First-principles data

Formula  Symmetry  Functional  Bulk modulus [GPa]  lab value
monoclinic Hf3 K4 N16 Ti9  Pm, monoclinic  r2SCAN meta-GGA  170  -
SnGe17As2  R3m  r2SCAN+rVV10  57  -
rhombohedral C4 Hf5 N1  R-3m, rhombohedral  r2SCAN meta-GGA  251  -
Ba2HfTaO6  P-3m1  r2SCAN meta-GGA  183  -
rhombohedral Cs1 Hf2 N5 Sc2  R-3m, rhombohedral  r2SCAN meta-GGA  160  -
trigonal Ga2 Ge1 Te2  P3m1, trigonal  r2SCAN+rVV10  30  -
rhombohedral N2 Sn1 Sr1  R-3m, rhombohedral  r2SCAN+rVV10  146  -
AgSbO3  Pn-3  r2SCAN meta-GGA  98  -
tetragonal Ga2 Li4 O8 Sn1 Zn1  P43212, tetragonal  r2SCAN+rVV10  136  -
Ni2RuWRe2O11F  P-1  r2SCAN meta-GGA  200  -
K2PaF7  C2/c  r2SCAN+rVV10  46  -
monoclinic Dy3 Si4 Sr1  P21/m, monoclinic  r2SCAN meta-GGA  80  -
orthorhombic Ta  Cmmm, orthorhombic  r2SCAN meta-GGA  205  Ta (bcc, Im-3m): bulk modulus = 196 GPa (single crystal, 300 K, adiabatic)
monoclinic Co1 Ni3 Pt2  P2/m, monoclinic  r2SCAN meta-GGA  216  -
Sn(PO4)F  P4/n  r2SCAN meta-GGA  86  -
ZnGa2GeAsP3  Cm  r2SCAN meta-GGA  82  -
monoclinic Mg17 N24 Ta8  C2/m, monoclinic  DFT (PBEsol)  184  -
orthorhombic B7 Mg1  Imma, orthorhombic  r2SCAN+rVV10  192  -
hexagonal Co2 Ni2 Se5  P63/mmc, hexagonal  r2SCAN+rVV10  82  -
rhombohedral Ag3 Cr1 Ge12 Te16  R3m, rhombohedral  r2SCAN meta-GGA  35  -
triclinic Hf1 O12 Sn4 Zr3  P1, triclinic  r2SCAN meta-GGA  63  -
CsNaLi6Si8O20  P-1  r2SCAN+rVV10  41  -
cubic Hg1 In2 S4  Fd-3m, cubic  r2SCAN meta-GGA  72  -
monoclinic N4 Si4 Zn1  P21/c, monoclinic  r2SCAN meta-GGA  87  -